Computed values

## Al(CH3)2 on the Al/Ni-terminated (110) surface of NiAl at an initial CH3 coverage of 5.3 nm⁻², lateral cell area: 0.94 nm²
rev-vdW-DF2 results
shortest Al-Ni distance (adsorbate Al, surface Ni): 2.42 angstrom
shortest Al-Al bond length at the adsorbate/surface interface: 2.97 angstrom
d_Al–C of the adsorbed species: 2.00 angstrom
r_max(C–H), adsorbate-internal bonds: 1.11 angstrom